First-principles data

Task: estimate the r²SCAN on PBEsol geometries result for amorphous Ta54Si36N10 (melt-quenched) (remark: a learned potential made the glass).
Answer: approximate fraction of the projected DOS at the Fermi energy on Ta atoms 91 %, approximate fraction of the projected DOS at the Fermi energy on Si atoms 6 % and approximate fraction of the projected DOS at the Fermi energy on N atoms 2 %

Q: What does PBEsol on r²SCAN geometries give for Ge impurity in Mo3Si [No. 223] (Δμ_i ≤ 0 and vacancy E_f ≥ 0 as the only bounds on the rich limits, no limits from other compounds) (remark: the same calculation in r2SCAN missed its lab check; this route is in doubt)?
A: The activation energy for Mo-vacancy-mediated diffusion at equilibrium under Mo-rich conditions, referenced to the most stable site is 6.68 eV and the activation energy for Mo-vacancy-mediated diffusion at equilibrium under Si-rich conditions, referenced to the most stable site is 4.22 eV.

Task: estimate the r²SCAN ΔSCF on r²SCAN+rVV10 geometries result for an F atom (in ClF; bonded to Cl) of reacted ClF3 (split into ClF2 (on In and O) and F (on In)) on clean bixbyite In2O3(111) surface (θ = 0.56 nm⁻²) (remark: its lab check passed, but had no case like this; other products may be lower; less sure, as electrons probably drifted into a level that the hole pulls down).
Answer: F 1s binding energy (referenced to the vacuum level of the adsorbate-free surface, calibrated to one measured line) 690.49 eV

Q: What does DD-PBE0 on HSE06 geometries give for the Si-N pair (SiAl–NO) in alpha-Al2O3 [No. 167] (charge +1, spin 1/2, about C1 symmetry, nucleus: Si with 5 O at 1.77 to 1.91 Å and 1 N at 1.80 Å, part of the defect, 1.8 Å from the atom with the most spin) (remark: the isotropic part lacks core polarization)?
A: The A_iso(²⁹Si) is 35.6 MHz and the ²⁹Si anisotropic hyperfine parameter b (with A∥ = a + 2b) is -0.30 MHz.

Q: What does ωB97X-D3(BJ) give for an intermediate of the gas-phase ligand exchange Co(acac)2 + SiH2I2 → Co(acac)I + SiH2IOC(CH3)(CHC(CH3)(O)) (quartet, with both the old and the new bonds; acac: acetylacetonate)?
A: The d(Co–O) for the bond broken by the reaction is 1.99 Å, the MBO(Co–O) for the bond broken during the reaction is 0.63, the d(Si–I) for the bond broken by the reaction is 2.49 Å, the MBO(Si–I) for the bond broken during the reaction is 0.94, the distance between the Co and I atoms that become bonded in the reaction is 2.68 Å and the Mayer bond order for the cobalt–iodine bond established in the course of the reaction is 0.50.

Task: estimate the r2SCAN meta-GGA result for antipolar Pbca Hf0.5Zr0.5O2 co-doped with 3.12% Y on the cation sublattice and 1.56% F on the anion sublattice (fully relaxed Zr16Hf15YO63F supercell, one special quasi-random structure) (remark: not checked against measurements).
Answer: pseudocubic lattice parameter, shortest axis 5.036 Å, intermediate pseudocubic lattice constant 5.094 Å and long-axis lattice parameter of the pseudocubic cell 5.257 Å

Task: estimate the r²SCAN+rVV10 result for a shorted capacitor of wurtzite Ga0.67Sc0.33N (0001) between C-ended TaC(111) electrodes (8 cation planes thick, ordered alloy with zigzag chains of the rarer cation, rock-salt TaC strained to fit the film, abrupt single-domain model) (remark: this method missed its lab check; includes any change in the interface's bonding).
Answer: n-type Schottky barrier for P away from the electrode relative to P toward it -0.33 eV and λ_eff -0.012 Å

Q: What does HSE06 on r²SCAN+rVV10 geometries give for perovskite-type SrZrO3 in which tantalum replaces 1 of the zirconium atoms and nitrogen replaces 1 of the oxygen atoms in 8 formula units (stress-free P1 structure, lowest-energy arrangement identified) (remark: not checked against measurements)?
A: The calculated bandgap energy is 4.3 eV.

Task: estimate the HSE06 hybrid DFT result for Be-site Ir (IrBe) in wurtzite BeO [No. 186].
Answer: minimum Ir–O interatomic distance in charge state -3 1.98 Å, displacement of Ir from the lattice site in charge state -3 0.55 Å, minimum Ir–O interatomic distance in charge state -5 2.17 Å and displacement of Ir from the lattice site in charge state -5 0.06 Å

Q: What does r²SCAN+rVV10//rev-vdW-DF2 give for the elementary step CH3CH2OH* + F* ⟶ CH3CH2O* + HF* on F-precovered Ru(0001) at 11.8 F per nm² (periodic surface cell of 1.02 square nanometres) (remark: the same calculation in rev-vdW-DF2 missed its lab check on clean surfaces' barriers; an adsorbed state may be short-lived)?
A: The activation barrier for the back reaction starting from separately adsorbed products is 1.55 eV.

Q: What does r2SCAN meta-GGA give for interstitial Br in Ni2Si [Pnma] (another low site, Br takes a site of Si and pushes that atom out, Br next to 10 Ni and 1 Si, one Si atom moved from its own site to a site of Ni, host Ni displaced off the lattice sites, 0.19 Å from the nearest ideal Si site) (remark: not checked against measurements; the whole cell distorts with the interstitial, so it may depend much on the cell's size; the small cell strains the interstitial, raising its energy)?
A: The energy relative to the lowest-energy r2SCAN site, with Br beside 9 Ni and 1 Si neighbors and host Si/Ni displaced from lattice sites, ZPE excluded is 0.07 eV.

Task: estimate the DD-r²SCAN result for the vacancy-C pair (VO–CO) in baddeleyite-type HfO2 (4-fold Hf-coordinated O site (mean distance 2.20 Å) and 3-fold Hf-coordinated O site (mean distance 2.08 Å), total magnetic moment 1 μB for q = +1 and 0 μB for q = 0) (remark: one charge is never the lowest (negative U); the host also self-traps holes; such values missed their lab check).
Answer: vertical emission energy for radiative hole capture at charge state 0 1.80 eV and vertical excitation energy from the VBM to the defect level, initial charge state +1 3.93 eV